monoclinic SrP₂TeO₈ [P2₁/c] by r²SCAN => C11 142 GPa, C12 30.0 GPa, C13 52.3 GPa, C22 109 GPa, C23 40.4 GPa, C33 122 GPa
triclinic Cu₆As₄S₉ [P1] by r²SCAN + spin-orbit coupling => hole-band spin splitting 0.00 meV, valence-band spin-splitting coefficient α 0.06 eV Å, conduction-electron spin splitting 14 meV
hexagonal EuPd₂Cu₃ [P6/mmm] by r²SCAN => Eu 5d orbital occupancy per atom 1.7, centre of gravity of the occupied Eu 5d states with respect to the Fermi energy -3.13 eV, Eu 4f orbital occupancy per atom 6.8, centre of gravity of the occupied Eu 4f states with respect to the Fermi energy -0.29 eV, Pd 4d orbital occupancy per atom 9.4, centre of gravity of the occupied Pd 4d states with respect to the Fermi energy -2.93 eV
monoclinic BaBiBO₄ [P2₁/m] by r²SCAN => volume per atom 14.9 Å^3/atom
monoclinic PdV₂O₆ [C2/c] by r²SCAN => EFG tensor eigenvalue Vzz for V 2.63 ×10²¹ V/m², EFG asymmetry (V) 0.27, absolute value of the nuclear quadrupole coupling constant of vanadium 3.31 MHz, highest ν_NQR(V) 0.704 MHz
La4CoInBi [Cmcm] by r²SCAN => ρλ product along the least favorable axis 43.1 ×10⁻¹⁶ Ω m²
tetragonal BaCa₂Ag₃ [P4/mmm] by r²SCAN => ⟨V_Bader⟩(Ba) 29.5 Å³, ⟨V_Bader⟩(Ca) 15.3 Å³, ⟨V_Bader⟩(Ag) 35.3 Å³
tetragonal Cs₂NiF₅ [P4/mmm] by r²SCAN+U => average partial charge on cesium by Bader partitioning 0.93 e, average partial charge on nickel by Bader partitioning 1.72 e, average partial charge on fluorine by Bader partitioning -0.72 e
tetragonal Sr₂Mg₄Au₃Zn [P4̄m2] by r²SCAN => average partial charge on strontium by Bader partitioning 1.40 e, average partial charge on magnesium by Bader partitioning 1.43 e, average partial charge on gold by Bader partitioning -2.43 e, average partial charge on zinc by Bader partitioning -1.22 e
BaLaS2 [P63/mmc] by r²SCAN+rVV10 => ρλ product along the least favorable axis 23.7 ×10⁻¹⁶ Ω m²
ScNbCoRu [F-43m] by r²SCAN => density of states at the Fermi level 0.38 per eV per atom
rhombohedral Li₂TlPuO₆ [R3] by r²SCAN => E_f -1.92 eV per atom